DFT results

Compound & Space group & Case & Theory & Result & experiment \\
\hline
ordered Ge₂.₅Si₄.₅C & Pmm2 & - & DFT (r2SCAN) & average DOS within approximately ±0.4 eV of the Fermi level 0.032 states/eV per atom & - \\
Nb3N & Pnma & Ti substituting for Nb (14-fold site), 1 in 24 & DFT (PBEsol) & average DOS within approximately ±0.4 eV of the Fermi level 0.561 states/eV per atom & - \\
NbSi₄C₅ & P3m1 & neutral C-site vacancy (site 5 of 5), supercell of 70 atoms & DFT-LDA & average DOS within approximately ±0.4 eV of the Fermi level 0.279 states/eV per atom & - \\
BaCuN & P-1 & O at the N position (site 1 of 2), substituted fraction x = 1/12 & hybrid DFT (HSE06) & calculated maximum gap around the Fermi energy 0.570 eV; calculated E_LUMO − E_HOMO 0.000 eV & - \\
Ti₂GaC & R-3m & neutral C-on-Ga antisite, supercell of 64 atoms & hybrid DFT (HSE06) & average DOS within approximately ±0.4 eV of the Fermi level 0.279 states/eV per atom & - \\
ordered Cs₀.₅Rb₀.₅C & Pnma & neutral C-site vacancy, supercell of 32 atoms & DFT-LDA & total magnetic moment per cell 2 Bohr magnetons; largest single-site spin moment (m_max) 1.534 Bohr magnetons & - \\
ordered Si₀.₅Ge₀.₅ & Cmc2₁ & As at the Ge position (next to 3 Ge and 1 Si), substituted fraction x = 1/18 & hybrid DFT (HSE06) & calculated maximum gap around the Fermi energy 0.660 eV; calculated E_LUMO − E_HOMO 0.000 eV & Si0.5Ge0.5 (alloy, amorphous): optical gap 1.43 eV (film, hydrogenated a-Si,Ge:H, about 50 at.% Ge, magnetron sputtered, Tauc plot) \\
Ca2ZnNSb & P4/mmm & neutral N vacancy, 30-atom cell, from the pure elements & PET-MAD-S 1.6 (machine-learned potential) & formation energy E_f 1.31 eV & - \\
TaPt & P4/nmm & - & MACE-MPA-0 (machine-learned potential) & formation energy from the elements -0.61 eV per atom & - \\
BaTa₆O₁₆ & Amm2 & - & optB86b-vdW & calculated maximum gap around the Fermi energy 2.289 eV; calculated E_LUMO − E_HOMO 2.289 eV & - \\
Mg₂Pd₄In₃ & P-3m1 & - & DFT (PBEsol) & K0 108 GPa & - \\
Cs₂OsO₂F₄(010) surface & C2/m & t_film = 6.3 Å & hybrid DFT (HSE06) & valence band maximum below the vacuum level 5.89 eV & - \\